compound	symmetry	system	functional	remark	calculated band gap E_g [eV]	measured
Mg2CdZnSe3S	Cm, No. 8	-	HSE06 hybrid DFT	-	2.8	-
Sc3Pd2Ni	P4/mmm, No. 123	uniaxial [110] strain of -3%	DFT-LDA	-	0.0	-
Mg3RuGa3Ge2	P-62m, No. 189	-	HSE06 hybrid DFT	-	0.0	-
SiC	Imm2	-	HSE03	-	1.0	SiC (4H): band gap 3.2 eV (approximate value)
ZrNi3	Fmmm, No. 69	-	r2SCAN meta-GGA	-	0.0	-
Li4NCl	R-3m, No. 166	under biaxial strain of -0.5% in the (0001) plane	WC	-	1.7	-
WHfMo2S8	P-6m2, No. 187	fixed WTiMo2S8 cell	HSE06+D3(BJ)	-	0.0	-
Sc2VZn	P4/mmm, No. 123	-	HSE06 hybrid DFT	not the ground state; doubtful	0.0	-
AgAlSiTe2Se2	C2	-	HSE06 hybrid DFT	-	2.5	-
Mg2STe	I-42d	-	HSE06 hybrid DFT	-	3.4	-
VNi2Zn	P4/mmm, No. 123	-	SCAN	-	0.0	-
BaCo2F6	P-31m, No. 162	uniaxial [11-20] strain of +0.8%	HSE06 hybrid DFT	-	5.1	-
Mg2Rh3In	Cmmm, No. 65	-	DFT (PBEsol)	-	0.0	-
ZnAl2SeTe3	P1, No. 1	uniaxial [001] strain of -1.5%	HSE06 hybrid DFT	-	2.5	-
TaRh	P4/nmm, No. 129	-	HSE12s	-	0.0	TaRh (phase not stated): band gap 0 eV (a metal, no gap)
BiSbSTe2	Cm, No. 8	-	GAM	-	0.6	-
MgTiIrAl	F-43m	+2.4% biaxial strain in the (001) plane	DFT (PBEsol)	-	0.8	-
CrAg5	Cmmm	-	HSE06 hybrid DFT	-	0.0	-
Cs2LiInCl6	P-3m1, No. 164	uniaxial [1-100] strain of +1.5%	r²SCAN+D3(BJ)-ATM	-	4.2	-
orthorhombic-I ZrO2	Pbca	-	GW (G0W0@r²SCAN)	-	5.3	ZrO2 (phase not stated): band gap 5.8 eV (indirect)
Li2TiCrS4	P2/m, No. 10	-	SCAN	-	0.0	-
Ti2NP	R3m	on the lattice of Ti2NAs	HSE06 hybrid DFT	-	0.0	-
Co8N	Fm-3m	-	optB86b-vdW	-	0.0	-
TiTaNb2	Pmmm, No. 47	fixed TiTaW2 cell	r²SCAN+SOC	-	0.0	-